| Formula | Symmetry | Method | Result |
|---|---|---|---|
| orthorhombic V-W-Mo compound VW3Mo8 | Immm, No. 71 | r2SCAN | mean Bader basin volume (V) 10.6 Å³; mean Bader basin volume (W) 16.8 Å³; mean Bader basin volume (Mo) 15.6 Å³ |
| orthorhombic Ga-Sn compound GaSn | Cmcm, No. 63 | r2SCAN | mean Bader basin volume (Ga) 19.4 Å³; mean Bader basin volume (Sn) 27.0 Å³ |
| monoclinic Ca-Mg-Au-Ga compound CaMgAuGa | C2/m, No. 12 | r2SCAN | mean Bader basin volume (Ca) 14.6 Å³; mean Bader basin volume (Mg) 13.5 Å³; mean Bader basin volume (Au) 37.3 Å³; mean Bader basin volume (Ga) 21.3 Å³ |
| Ga8SbAs7 | F-43m | r2SCAN | mean Bader basin volume (Ga) 17.2 Å³; mean Bader basin volume (Sb) 33.5 Å³; mean Bader basin volume (As) 29.2 Å³ |
| monoclinic Ti3La6O5Se9 | C2/m, No. 12 | r2SCAN | mean Bader basin volume (La) 20.1 Å³; mean Bader basin volume (Ti) 9.7 Å³; mean Bader basin volume (O) 13.1 Å³; mean Bader basin volume (Se) 30.4 Å³ |
| orthorhombic Cs3ReO5 (cesium rhenium oxide) | Cmcm, No. 63 | r2SCAN | mean Bader basin volume (Cs) 33.9 Å³; mean Bader basin volume (Re) 10.2 Å³; mean Bader basin volume (O) 16.6 Å³ |
| orthorhombic Ti-Mo-Ir compound Ti3MoIr | Cmcm, No. 63 | r2SCAN | mean Bader basin volume (Ti) 11.0 Å³; mean Bader basin volume (Mo) 20.1 Å³; mean Bader basin volume (Ir) 24.9 Å³ |
| rhombohedral Tl2AgI3 (thallium silver iodide) | R-3, No. 148 | r2SCAN+rVV10 | mean Bader basin volume (Tl) 30.5 Å³; mean Bader basin volume (Ag) 21.8 Å³; mean Bader basin volume (I) 41.1 Å³ |
| tetragonal ThRh2Si2 (thorium rhodium silicide) | I4/mmm, No. 139 | r2SCAN | mean Bader basin volume (Th) 20.6 Å³; mean Bader basin volume (Rh) 18.1 Å³; mean Bader basin volume (Si) 14.2 Å³ |
| monoclinic Ba-Zn-In compound Ba8Zn2In3 | P2/m, No. 10 | r2SCAN | mean Bader basin volume (Ba) 37.5 Å³; mean Bader basin volume (Zn) 44.5 Å³; mean Bader basin volume (In) 49.7 Å³ |
| trigonal Na6OSe2 | P-3m1, No. 164 | r2SCAN | mean Bader basin volume (Na) 10.0 Å³; mean Bader basin volume (O) 24.0 Å³; mean Bader basin volume (Se) 47.7 Å³ |
| rhombohedral Ba-Ca-Zn compound BaCaZn17 | R3m, No. 160 | r2SCAN | mean Bader basin volume (Ba) 23.9 Å³; mean Bader basin volume (Ca) 14.5 Å³; mean Bader basin volume (Zn) 16.3 Å³ |